Simulation summary

Task: estimate the hybrid DFT (HSE06) result for Ga on Zr's site in monoclinic ZrO2 (P21/c) (net spin 2 μB at charge +1 and 1 μB at charge 0, in a metastable form at charge +1) (remark: the same atoms are lower as another defect).
Answer: mass-weighted displacement ΔQ between charge states +1 and 0 2.61 amu^½ Å and largest single-atom relaxation between charge states +1 and 0 0.15 angstrom

Task: estimate the hybrid DFT (HSE06) result for the Be_Si-Sc_Si associate in 4H-SiC (P6_3mc, No. 186) (charge-state-specific ground-state geometry) (remark: not checked against measurements).
Answer: V_rel (q = -1, E_F = VBM) 3.6 Å3, relaxation volume (charge state -1, electron reservoir at the CBM) 3.2 Å3, slope of defect formation energy vs. (001) biaxial tensile strain, charge state -1, Fermi level at VBM 0 meV/%, lowest slope of formation energy vs. tensile strain among defect orientations, uniaxial stress along [100], charge -1, Fermi level at the valence band maximum -141 meV/% and upper limit over orientations of the formation energy vs. tensile strain slope, uniaxial stress along [100], charge -1, Fermi energy at the valence band edge 179 meV/%

Q: What does HSE06 ΔSCF give for an Al atom (bonded to 5 O at 1.76 to 2.04 Å; 3.2 Å from the defect's centre; 3.8 Å into the amorphous Al2O3 from the interface) at an O vacancy (charge +2; 1.9 Å into the amorphous Al2O3 from the interface) in a stack of amorphous-Al2O3/β-Ga2O3(-201) stack (remark: atoms' shifts narrowly missed their lab check; one small model of the interface; the glass has partly ordered; the frozen core made Al's shifts 12% off in test molecules)?
A: The Al 2p XPS peak shift toward higher binding energy from the average position inside the amorphous Al2O3 before the defect is introduced is 1.22 eV.

Q: What does RPBE//rev-vdW-DF2 give for the reaction Ti(N(CH3)2)2Cl2* → Ti(CH3NCH2)(N(CH3)2)Cl2* + H* on Si-terminated C49-TiSi2(021) (axes a < c < b) (remark: the barrier may be too low, as DFT didn't follow the whole path; the reactant is unbound in this method, so this means little)?
A: The activation energy from the adsorbed reactant is 1.04 eV.

Task: estimate the RPBE//rev-vdW-DF2 result for the reaction NiCp2* → Ni(cyclo[CCHCHCHCH])(Cp)* + H* on Al-terminated Ni2Al3(10-11).
Answer: activation energy from the adsorbed reactant 1.38 eV and E_a,app (from the gas-phase reactant) 0.54 eV

Q: What does RPBE on r2SCAN geometries give for interstitial B in amorphous NbN (largest-void insertion with ionic relaxation, mean of the per-site values) (remark: not checked against measurements; a learned potential made the glass)?
A: The insertion energy relative to bulk B is 0.41 eV.

Q: What does PBEsol ΔSCF on r2SCAN+rVV10 geometries give for a P atom (bonded to 3 H, and to Hf of the surface) of intact adsorbed PH3 on aminated monoclinic HfO2(001), with 3.8 bridging NH2 and 3.8 bridging OH per nm² (coverage 0.95 per nm²) (remark: not checked against measurements; the surface is metastable, as it has a lower form)?
A: The shift in P 2p3/2 core ionisation energy relative to phosphorus attached to 3 H in PH3 gas is -1.04 eV.

Q: What does HSE06 on r2SCAN+rVV10 geometries give for the polar Pca2₁ phase of ZrO2 with 3.12 cat.% Al and Cl on 1.56% of anion sites (unstressed, one Zr31AlO63Cl SQS, +P to −P along the lowest unconstrained path located, 32 f.u. switched)?
A: The calculated VBM–CBM gap (at the transition state) is 5.67 eV.

Q: What does hybrid DFT (HSE06) give for the N_O-Y_Ge associate in α-quartz GeO2 (P3_121, No. 152) (charge 0, spin 1, about C1 symmetry, nucleus: Ge with 3 O at 1.74 Å and 1 N at 1.87 Å, 1.87 Å from the atom with the most spin)?
A: The nuclear quadrupole coupling constant C_Q of ⁷³Ge is -13.5 MHz, the η is 0.66, the spin density integrated over the atom's Voronoi cell is 0.005 electrons, the s-projected spin magnetization within the atom's PAW sphere is -0.013 electrons, the net p-electron spin within the atom's projector augmented-wave sphere is -0.018 electrons and the N_d↑ − N_d↓ in the atom's PAW sphere is 0.015 electrons.

Task: estimate the DLPNO-CCSD(T)/CBS//B3LYP-D4 plus ωB97M-V/SMD solvation result for HF-mediated In–P bond scission in the InP model cluster In(OH)2(H2O)-PH2 in water (1 explicit waters added, 1 mol/L etchant, incoming group attaches to the metal first) (remark: this method missed its lab check; includes the metal's uptake of water; the metal may hold too few waters).
Answer: free energy of the product complex with respect to the isolated reactants at 25 °C 7.2 kJ/mol

Q: What does DFT (r2SCAN) give for interstitial Al diffusion in ZrSi2 (Cmcm, No. 63) (cell edges c, a, b in order of increasing length)?
A: The Q_B(Al, TS) from Bader charge analysis is 1.56 e, the m_Al at the TS is 0 μB, the saddle-point relaxation volume is 20.1 Å3, the shortest Al–Si separation in the transition-state geometry is 2.31 angstrom and the shortest Al–Zr separation in the transition-state geometry is 2.73 angstrom.

Task: estimate the transition-state theory on r2SCAN+rVV10 with PBEsol's prefactor result for an isolated Mg adatom at a close-packed step edge of Nb(110) (remark: this method missed its lab check on barriers; the slab's magnetism may be an artefact; only a scale, as the barrier is under 3 kT).
Answer: edge-diffusion jump rate per path along the base of the step at 250 °C 1.2e+11 s⁻¹ and edge-diffusion jump rate per path along the base of the step at 400 °C 2.4e+11 s⁻¹

Q: What does HSE06 on r2SCAN geometries give for an O atom (bonded to 2 In and 1 Ga; 3.35 Å from the defect) at an O vacancy (charge 0; the missing O was bonded to 3 In and 1 Ga; nearest metals In at 1.7 Å, In at 2.0 Å, Ga at 2.4 Å, In at 2.7 Å and In at 3.6 Å) in a-InGaO (In:Ga = 3:1) (remark: such values missed their lab check; a learned potential made the glass)?
A: The ¹⁷O quadrupolar coupling constant C_Q is 4.80 MHz.

Q: What does LAK on r2SCAN geometries give for an O atom (bonded to 4 Zn; 3.13 Å from the defect) at an O vacancy (charge +2; the missing O was bonded to 1 In and 2 Zn; nearest metals In at 2.1 Å, Zn at 2.3 Å, Zn at 2.4 Å, Zn at 3.1 Å and Zn at 3.1 Å) in amorphous In-Zn oxide (In:Zn = 1:5) (remark: such values missed their lab check; a learned potential made the glass)?
A: The ¹⁷O quadrupolar coupling constant C_Q is -2.87 MHz.

Task: estimate the DFT-PBEsol result for antipolar o-HfO2 (Pbca) with 12.5% Cr cation substitution compensated by 3.12% vacancies on the O sublattice (0 GPa, Hf28Cr4O62 quasirandom supercell, single configuration) (remark: not checked against measurements).
Answer: energy difference from the polar Pca2_1 phase, E − E(Pca2_1) -9.2 meV per formula unit

Q: What does PBEsol on HSE06 geometries give for the Co_Hf defect in zircon-type HfSiO4 (charge -3, spin 1, about C2v symmetry, nucleus: Si with 4 O at 1.59 to 1.64 Å, 3.77 Å from the atom with the most spin, mean of 2 alike) (remark: the isotropic part lacks core polarization)?
A: The isotropic hyperfine interaction with the ²⁹Si nucleus is -1.44 MHz and the b(²⁹Si) (A∥ = a + 2b) is -0.37 MHz.

Task: estimate the r2SCAN+rVV10 result for an S vacancy with added O near the interface of amorphous Al2O3 on monolayer MoS2 (1.5 Å into the monolayer MoS2 from interface 1) (remark: one site in one model; a broken-symmetry spin state; not checked against measurements).
Answer: E_b (>0 bound, free O atom reference) with E_F at the CBM of ML MoS2 6.70 eV

Task: estimate the DD-PBE0 on r2SCAN geometries result for an extra Ir atom in amorphous SiO2 with one OH group per six Si (in charge state -1, E_F = (E_VBM + E_CBM)/2, averaged over the most favourable site per cell) (remark: not checked against measurements; the glass is a bond-switching model).
Answer: incorporation energy relative to an isolated Ir atom -0.46 eV

Task: estimate the harmonic transition-state theory on RPBE//rev-vdW-DF2 result for the elementary step SiH3N(CH3)2* → N(CH3)2* + SiH3* over the Si termination of TaSi2(10-12) in the presence of preadsorbed fluorine (15.7 atoms/nm²) (lateral cell area: 1.53 nm²) (remark: the surface itself rearranges; the layer rearranges into a lower form than its reference; it may split as it lands; the layer has a lower arrangement that the search missed; the barrier may be too high, as the path starts above the reactants' lowest state; counts from the reactant's rearranged layer; the top may be too high, as its layer is in a higher form than the reactant's; the search may have missed a lower arrangement of the layer; may include a further rebuilding of the surface; only an estimate, as no saddle converged; may be too fast, as any rise to the separated fragments isn't counted).
Answer: log10(k_1/s⁻¹), forward step, T = 200 °C -19.5, log10(k_1/s⁻¹), forward step, T = 300 °C -14.1 and log10(k_1/s⁻¹), forward step, T = 400 °C -10.3

Q: What does hybrid DFT (HSE06) give for the Zn_Si-Ni_i associate in diamond cubic Si (charge -1, spin 1/2, about Cs symmetry, nucleus: Ni with 5 Si at 2.30 to 2.34 Å and 1 Zn at 2.38 Å, part of the defect and with the most spin)?
A: The spin density integrated over the atom's Voronoi cell is 0.390 electrons, the s-projected spin magnetization within the atom's PAW sphere is -0.001 electrons, the net p-electron spin within the atom's projector augmented-wave sphere is -0.001 electrons and the N_d↑ − N_d↓ in the atom's PAW sphere is 0.415 electrons.

Task: estimate the r2SCAN (VASP) result for interstitial Li at the intrinsic stacking fault on (111) in InP (F-43m) (charge +1, relative to its lowest site in the bulk on the polar fault's lower-energy side) (remark: not checked against measurements; uncertain by about 0.005 eV from the potential step across the fault).
Answer: site energy at 11.6 Å from the fault center toward the cation face, next to 4 In and 6 P 0.518 eV and relative defect energy ΔE at a site with 4 indium and 6 phosphorus neighbours, 12.5 Å from the fault mid-plane on the anion-face side 0.550 eV

Task: estimate the rev-vdW-DF2 result for the parallel AbC AbbA stacking of a GaSe-prototype AlSe layer on a SnS2 layer (stacking listed bottom to top, anions in uppercase, layers strained to a common in-plane lattice constant) (remark: not checked against measurements).
Answer: calculated VBM–CBM gap 0.64 eV

Q: What does HSE06 on r2SCAN geometries give for an O atom (bonded to 1 Ga and 3 Zn; 3.95 Å from the defect) at interstitial H (charge +1; as a hydroxyl; nearest metals Zn at 2.3 Å, Zn at 2.4 Å, Ga at 2.6 Å, Zn at 2.7 Å and Zn at 3.1 Å) in amorphous Ga-Zn oxide (Ga:Zn = 1:2) (remark: such values missed their lab check; a learned potential made the glass; includes a lasting rearrangement of the glass; the sign means little, as η is near 1)?
A: The ¹⁷O quadrupolar coupling constant C_Q is -2.65 MHz.

Q: What does TASK on r2SCAN geometries give for Zr_Mg-doped MgZnO2 (Pmc2_1, 3.12% of Mg sites, 6.6×10^20 cm^-3) (ordered alloy, periodic dopants in charge state q = 0, undoped lattice parameters from r2SCAN, w/o SOC) (remark: not checked against measurements)?
A: The E_F − E_C (rigid-band approximation, undoped host at the same electron concentration) is 1.021 eV and the N(E_F) of the undoped host with rigid bands filled to the same electron concentration is 2.3e+21 per eV per cm³.